Task: estimate the r2SCAN+U result for Rb2CuOsO6 (space group I4/mmm).
Answer: energy relative to competing phases 118 meV atom⁻¹